{"compound": "Cs2LiFeCl6", "space_group": "No. 225", "method": "HSE06", "remark": "not the ground state", "volume [Å³/atom]": 27}
{"compound": "Cu2InSeS2", "space_group": "Cc", "system": "(010) surface, 17.4 Å film", "method": "r²SCAN", "surface energy [J/m2]": 0.6}
{"compound": "Co4ZnSi3", "space_group": "R3", "system": "neutral Si vacancy, 32-atom cell", "method": "r²SCAN", "density of states within about 0.4 eV of the Fermi level [states/eV per atom]": 0.421, "spin polarisation near the Fermi level [%]": -27.15, "largest spin moment on one atom [μB]": 1.378}
{"compound": "plumboselite (Pb3SeO5)", "space_group": "Cmc21", "system": "In substituting for Se, 1 in 4", "method": "MACE-MPA-0 (machine-learned potential)", "remark": "doubtful: it includes the strain energy of another functional's geometry", "substitution energy [eV]": 0.4}
{"compound": "Ti5WRu6(001) surface", "space_group": "No. 71", "system": "film thickness 19.4 Å", "method": "r²SCAN", "surface energy [J/m2]": 2.5}
{"compound": "α-MoO3", "space_group": "Pnma", "system": "Se substituting for O (site 3 of 3), 2.08% Se", "experiment": "undoped MoO3 (Pnma): band gap 2.9 eV", "method": "DD-RSH-CAM", "computed widest gap near the Fermi level [eV]": 2.780, "computed gap between filled and empty levels [eV]": 2.780}
{"compound": "ZrNb3CN3(11-20) surface", "space_group": "No. 156", "system": "film thickness 4.6 Å", "method": "r2SCAN+SOC", "density of states within about 0.2 eV of the Fermi level [states/eV per atom]": 0.576}
{"compound": "Hf3Zr2S6Se4", "space_group": "No. 156", "system": "point defect O(i)^{×}, calculated in a cell of 45 atoms", "method": "HLE16", "computed widest gap near the Fermi level [eV]": 0.434, "computed gap between filled and empty levels [eV]": 0.434}
{"compound": "MoNi2Si3", "space_group": "No. 26", "system": "point defect Fe(Mo), 1 out of 4", "method": "r2SCAN+rVV10", "substitution energy [eV]": 1.0}
{"compound": "Co12Al11CdSi6", "space_group": "No. 157", "method": "LDA", "density of states within about 0.4 eV of the Fermi level [states/eV per atom]": 0.600}
{"compound": "Pd7InGe2", "space_group": "No. 69", "method": "MVS", "density of states within about 0.4 eV of the Fermi level [states/eV per atom]": 0.296}
{"compound": "Ti2Ir3Sn2(11-20) surface", "space_group": "No. 160", "system": "film thickness 6.6 Å", "method": "HSE06", "work function [eV]": 4.3}
{"compound": "Sc2AuAl3", "space_group": "R-3m", "system": "Pd substituting for Au, 1 in 8", "method": "r2SCAN+SOC", "substitution energy [eV]": -0.4}
{"compound": "EuFe2P2(101) surface", "space_group": "No. 139", "system": "film thickness 10.6 Å", "method": "PBEsol", "magnetic moment [μB/atom]": 1.4}
{"compound": "ScCu2O4", "space_group": "C2/c", "system": "Lu substituting for Sc, 1 in 4", "method": "vdW-DF2", "remark": "doubtful: it includes the strain energy of another functional's geometry", "substitution energy [eV]": -0.3}
{"compound": "LaPtPdAl2(100) surface", "space_group": "No. 129", "system": "film thickness 4.4 Å", "method": "HSE06", "remark": "doubtful: it includes the strain energy of another functional's geometry", "surface energy [J/m2]": 1.3}